Task: estimate the DFT-PBEsol result for Zr4VMo5Ir2 in Amm2.
Answer: mean atomic volume 17 A^3/atom

Task: estimate the r²SCAN+rVV10 result for MoO3 in Cmcm (uniaxial [010] strain of -0.5%).
Answer: a 3.750 Å, b 13.89 Å, lattice parameter c 3.735 Å, density ρ 4.915 g/cm^3, average nearest-neighbor distance 1.793 Å and shortest Mo–X distance (X in the first shell) 1.669 Å
When unstrained MoO3 (Pnma) is measured, the density is 4.696 g/cm³ (299 K).

Task: estimate the PET-OMAD-S (machine-learned potential) result for Y3NbO7 in Cmcm (+2.4% biaxial strain in the (001) plane).
Answer: total energy per atom referenced to zero strain 12.20 meV per atom and mean in-plane stress σ_∥ (positive = tensile) 6.120 GPa

Q: What does v2-sregTM give for SrS in Pm-3m?
A: The effective mass of electrons is 0.37 m0.

Task: estimate the PET-OMat-S (machine-learned potential) result for GeNiSi in Pnma (remark: without LO-TO splitting).
Answer: ω_max(Γ) 334 cm^-1

Q: What does DFT (LDA) give for RbCuMnTe2 in I-4m2 (-1.2% uniaxial strain along [001])?
A: The largest local spin magnetic moment μ_spin is 4.005 μ_B.

Q: What does vdW-DF-cx give for Cu2InGa4 in C2/m (+1.5% (100) biaxial strain)?
A: The N(E) within ~0.2 eV of E_F is 0.326 states/eV per atom.

Q: What does PET-OMAD-S (machine-learned potential) give for ordered Sn0.25Ge0.75Se in Pmmm?
A: The heat of formation is -0.3 eV/atom.

Task: estimate the PET-OMat-S+D3(BJ) (machine-learned potential) result for AgCuIn2Te4 in I-42m.
Answer: Hill-averaged shear modulus G_H 14.85 GPa, Young's modulus (Voigt–Reuss–Hill average) 40.21 GPa, C11 58.18 GPa, C12 40.66 GPa, C13 39.67 GPa and C33 55.51 GPa

Task: estimate the WC result for V4Mo3Ni in P4/mmm.
Answer: N(E) within ~0.2 eV of E_F 1.123 states/eV per atom and largest local spin magnetic moment μ_spin 0.002 μ_B

Q: What does DFT-PBEsol give for Re7Fe in Fm-3m?
A: The N(E) within ~0.2 eV of E_F is 0.886 states/eV per atom, the spin polarisation of the electronic states near the Fermi level is -13.91 %, the Hill-averaged shear modulus G_H is 183.7 GPa, the Young's modulus (Voigt–Reuss–Hill average) is 473.2 GPa, the C11 is 548.0 GPa and the C12 is 283.7 GPa.

Task: estimate the DFT-PBEsol result for TiAg4Cu5 in P3m1 (on the lattice of CoAg4Cu5) (remark: doubtful).
Answer: N(E) within ~0.2 eV of E_F 0.401 states/eV per atom

Q: What does r²SCANh give for Mg2BeCd3Te6 in P3m1 (-1.5% biaxial strain in the (0001) plane, other dimensions held)?
A: The calculated band gap is 2.2 eV.

Q: What does LAK give for Rb2GeBr2I2 in I4/mmm (+1% (001) biaxial strain)?
A: The hole effective mass (harmonic mean over directions) is 0.242 m0, the total energy per atom referenced to zero strain is 0.977 meV per atom and the mean in-plane stress σ_∥ (positive = tensile) is 0.395 GPa.

Task: estimate the DFT-PBEsol result for Ag3TiF7 in Cm (remark: doubtful).
Answer: hole effective mass (harmonic mean over directions) 3.982 m0

Q: What does SCAN give for Cr4Al3 in I4/mmm (+1.6% (001) biaxial strain)?
A: The N(E) within ~0.2 eV of E_F is 0.780 states/eV per atom and the largest local spin magnetic moment μ_spin is 0.009 μ_B.